{"formula": "rhombohedral InSbSe2Te", "sg": "R3m", "xc": "PBE+D3(BJ)", "lattice constant a [Å]": 4.111, "lattice constant c [Å]": 28.09, "density [g/cm³]": 6.327, "mean distance to the nearest neighbour [Å]": 2.822}